a 5-layer stack of BN in Ab Bc Ca Ab Ca stacking, sites lettered from the bottom, anions in capitals by optB86b-vdW (remark: not checked against measurements; this method probably binds layers somewhat too strongly) → binding energy per pair of adjacent layers 25.52 meV Å⁻²
R-stacked bilayer MoS2 sliding from the AbA BcB to the AbA CaC configuration, strain: -1% biaxial, stacking order: bottom → top, anions: uppercase by rev-vdW-DF2 (remark: not checked against measurements; this method probably binds layers somewhat too strongly) → layer-layer binding energy 22.61 meV Å⁻², interlayer slip barrier 15.57 meV per unit cell, interlayer sliding barrier per unit area 1.833 meV Å⁻²